| compound | symmetry | case | theory | remark | result |
|---|---|---|---|---|---|
| MnWO4 | Cmcm | neutral O interstitial, 36-atom cell, from the pure elements | r2SCAN+rVV10 | not the ground state; doubtful: it includes the strain energy of another functional's geometry | ΔEf -0.63 eV |
| CdIn2O4 (cadmium indate) | No. 141 | Te(Cd), substituted fraction x = 1/4 | DFT (r2SCAN) | - | M_tot per cell 0.000 μB; largest local spin magnetic moment μ_spin 0.000 μB |
| MnPt2Ta | No. 139 | - | hybrid DFT (HSE06) | - | net magnetic moment μ 0.84 μB per atom |
| CaLaPTe | R3m | (11-20) surface, 10.8 Å film | DFT (r2SCAN) | - | CBM depth below vacuum 2.98 eV |
| ordered W0.875Mo0.125 | No. 166 | - | DFT (PBEsol) | - | density of states within about 0.4 eV of the Fermi energy 0.498 states/eV per atom |
| PtPdNi2Si2 | P4mm | Cu substituting for Ni, 1 in 8 | r2SCAN+rVV10 | - | energy of substitution 1.15 eV |
| TaNbCu3Al3 | P4mm | neutral Cu vacancy (next to 4 Al, 4 Cu and 4 Nb), 32-atom cell | DFT (r2SCAN) | - | average displacement of first-nearest-neighbor atoms away from the defect site -0.030 Å; maximum host-atom displacement Δr_max 0.136 Å |
| InSb2Sn | No. 166 | - | DFT (PBEsol) | - | density of states within about 0.4 eV of the Fermi energy 0.504 states/eV per atom |
| Ag4Ca5Zn | - | film with its surfaces parallel to the (101) planes, slab thickness ca. 7 Å, Miller indices {510} in the underlying cubic lattice, Cu substitution at the outermost Ag positions | rev-vdW-DF2 | - | electron work function 3.28 eV |
| CaMg2PAs | P3m1 | - | hybrid DFT (HSE06) | - | calculated widest band gap in the vicinity of the Fermi level 2.029 eV; calculated E_LUMO − E_HOMO 2.029 eV |
| AcCsS2 | No. 166 | (11-20) face, 8.9 Å thick film | hybrid DFT (HSE06) | - | calculated E_gap 3.20 eV |
| Al3Ir6Nb2Si | No. 107 | - | MACE-MPA-0 (machine-learned potential) | - | vt (polycrystal) 2.981 km/s; Debye temperature (elastic) 408.4 K |